First-principles data

formula & symmetry & theory & result \\
\hline
In$_{4}$Br$_{7}$ & R$\bar{3}$m & r2SCAN+rVV10 & In 5s electron count per atom (filled states) 1.6; barycentre of the filled part of the In 5s band referenced to the valence band edge E$_{v}$ -2.80 eV; In 5p electron count per atom (filled states) 1.0; Br 4p electron count per atom (filled states) 5.3; barycentre of the filled part of the Br 4p band referenced to the valence band edge E$_{v}$ -1.95 eV \\
NbVB4 & P6/mmm & r2SCAN meta-GGA & Nb 4d electron count per atom (filled states) 4.1; mean energy of the filled niobium 4d states measured from the Fermi level -4.57 eV; V 3d electron count per atom (filled states) 3.9; mean energy of the filled vanadium 3d states measured from the Fermi level -3.37 eV; B 2p electron count per atom (filled states) 2.5; mean energy of the filled boron 2p states measured from the Fermi level -6.25 eV \\
Mo$_{4}$GdNa$_{5}$O$_{16}$ & I4$_{1}$/a & r2SCAN meta-GGA & Gd 5d electron count per atom (filled states) 1.1; barycentre of the filled part of the Gd 5d band referenced to the valence band edge E$_{v}$ -2.74 eV; Gd 4f electron count per atom (filled states) 7.1; barycentre of the filled part of the Gd 4f band referenced to the valence band edge E$_{v}$ -1.95 eV; Mo 4d electron count per atom (filled states) 3.4; barycentre of the filled part of the Mo 4d band referenced to the valence band edge E$_{v}$ -3.55 eV \\
Fe$_{4}$Mn & I4/m & r2SCAN meta-GGA & Mn 3d electron count per atom (filled states) 5.7; mean energy of the filled manganese 3d states measured from the Fermi level -2.02 eV; Fe 3d electron count per atom (filled states) 6.8; mean energy of the filled iron 3d states measured from the Fermi level -2.31 eV \\
Ca2MgN2 & P21/c & r2SCAN meta-GGA & N 2p electron count per atom (filled states) 4.9; barycentre of the filled part of the N 2p band referenced to the valence band edge E$_{v}$ -1.03 eV \\
C$_{15}$H$_{12}$BrFN$_{2}$O$_{4}$ & P1 & r2SCAN+rVV10 & N 2p electron count per atom (filled states) 1.9; barycentre of the filled part of the N 2p band referenced to the valence band edge E$_{v}$ -7.71 eV; Br 4p electron count per atom (filled states) 5.0; barycentre of the filled part of the Br 4p band referenced to the valence band edge E$_{v}$ -1.75 eV; F 2p electron count per atom (filled states) 5.2; barycentre of the filled part of the F 2p band referenced to the valence band edge E$_{v}$ -5.67 eV \\
Mn$_{2}$Cs$_{3}$O$_{4}$ & P2$_{1}$/c & r2SCAN+U & Cs 5p electron count per atom (filled states) 5.9; barycentre of the filled part of the Cs 5p band referenced to the valence band edge E$_{v}$ -9.05 eV; Mn 3d electron count per atom (filled states) 5.1; barycentre of the filled part of the Mn 3d band referenced to the valence band edge E$_{v}$ -3.17 eV; O 2p electron count per atom (filled states) 5.2; barycentre of the filled part of the O 2p band referenced to the valence band edge E$_{v}$ -2.89 eV \\
Pd$_{3}$NiTiZrHfAs$_{4}$ & Pm & r2SCAN meta-GGA & Hf 5d electron count per atom (filled states) 3.0; mean energy of the filled hafnium 5d states measured from the Fermi level -3.21 eV; Zr 4d electron count per atom (filled states) 3.1; mean energy of the filled zirconium 4d states measured from the Fermi level -3.03 eV; Ti 3d electron count per atom (filled states) 2.9; mean energy of the filled titanium 3d states measured from the Fermi level -2.24 eV \\